Compound & System & Method & Remark & Result \\
\hline
breakup of surface-bound HCOOH into adsorbed HCO and OH fragments on the (0001) face of ruthenium already carrying 5.9 CH3 per square nanometer & in-plane cell area 1.02 nm² & harmonic transition-state theory on r2SCAN+rVV10//rev-vdW-DF2 & the same calculation in rev-vdW-DF2 missed its lab check on clean surfaces' barriers; any barrier to entering the layer is left out & log₁₀ of the reaction probability per gas-surface collision at 300 °C, without blocking by the layer -0.3 \\
C-type Dy2O3 & substitutional boron on the oxygen site (B_O) & r2SCAN with HSE06 band edges & an unsure finite-size correction; a charge may not be stable; the host's gap may be too narrow; 4f levels left out & E(+4/+3) - E_VBM 2.61 eV; E_CBM - E(+4/+3) 2.84 eV \\